Q: What does DFT (PBE) give for NaAlS2 (P3m1)?
A: The effective mass of electrons is 0.26 m₀.

Q: What does PBE+D3(BJ)+U give for HgZnSiSe4 (I-4, #82)?
A: The effective mass of electrons is 0.14 m₀.